First-principles data

monoclinic ordered CrAl0.5In0.5Se3 (Cm), spins alternating (001) planes by TM (remark: doubtful: it includes the strain energy of another functional's geometry) -> energy relative to the ferromagnetic start -2.51 meV per Cr atom